| Compound | Symmetry | Case | Method | Formation energy with Fermi level at valence band top (charge 0) [eV] |
|---|---|---|---|---|
| Ba3Sb2O | Pbam | S on O's site, in the growth that favours it most | r2SCAN+rVV10 with HSE06 band edges | 0.30 |